First-principles data

[PET-MAD-S 1.6 (machine-learned potential)] orthorhombic VW₄B₆ (space group Cmmm): K0 = 264 GPa
[SevenNet-l3i5 (machine-learned potential)] orthorhombic Sn₂Cu₅Pd (space group Pmm2): K0 = 114 GPa
[r²SCAN+D3(BJ)] rhombohedral TiHf₃Se₈ (space group R3̄m): K0 = 35 GPa
[MACE-MPA-0 (machine-learned potential)] Ge4Se5S (space group C2/m) (remark: doubtful: it relaxed to a cell whose proportions differ from the given one's by over 8%): K0 = 28 GPa
[MACE-MPA-0 (machine-learned potential)] tetragonal GeSi₃ (space group P4̄m2): K0 = 80 GPa
[DFT (PBEsol)] rhombohedral ZrKTe₂ (space group R3m): K0 = 38 GPa
[HSE06 hybrid DFT] tetragonal In₃AuCa (space group I4mm): K0 = 55 GPa
[DFT (PBEsol)] trigonal Ga₃In₃Sb₂As₄ (space group P3m1): K0 = 53 GPa
[PET-OMat-S (machine-learned potential)] Sc5Co4In (space group P4/mmm): K0 = 92 GPa
[vdW-DF-cx] tetragonal Zn₃MgTe₄ (space group P4̄m2): K0 = 45 GPa
[HSE06 hybrid DFT] chalcopyrite BeCN₂: K0 = 347 GPa
[PET-OMat-S (machine-learned potential)] monoclinic Ni₇Pt₂Pd₂ (space group C2/m): K0 = 197 GPa
[PET-OMat-S (machine-learned potential)] CaLaIrPt (space group Amm2): K0 = 72 GPa
[PET-MAD-S 1.6 (machine-learned potential)] triclinic MoNb₂TaC₄ (space group P1), P1 order: K0 = 262 GPa
[HSE06 hybrid DFT] hexagonal WNiAs₂ (space group P6₃/mmc), on the lattice of NiWP2: K0 = 319 GPa
[PET-MAD-S 1.6 (machine-learned potential)] Hf4ZrC4 (space group I4/m): K0 = 175 GPa